First-principles data

Calculations on Mg5Zn (space group #189) with DFT (LDA) yield an electronic density of states near the Fermi level (within about 0.2 eV) of 0.353 states/eV per atom.

Calculations on ordered ZrS0.5Se0.5Te (space group #156) with HSE12s+SOC yield an electronic density of states near the Fermi level (within about 0.2 eV) of 0.211 states/eV per atom.

Calculations on Pt5Cd (space group #12) with DFT-PBEsol yield an electronic density of states near the Fermi level (within about 0.2 eV) of 1.062 states/eV per atom, a G_VRH of 71.86 GPa, a Young's modulus E in the Hill approximation of 196.3 GPa, a polycrystalline Poisson's ratio ν (Hill average) of 0.366, a longitudinal sound velocity vl (polycrystalline) of 4.179 km s⁻¹ and a speed of sound (shear waves, polycrystal) of 1.923 km s⁻¹.

With DFT-HSE06, we obtain for Ca2Co3Zn (space group #166) an electronic density of states near the Fermi level (within about 0.2 eV) of 0.296 states/eV per atom, a spin polarisation near the Fermi level of 58.99 % and a largest local magnetic moment (spin contribution) of 1.958 Bohr magnetons.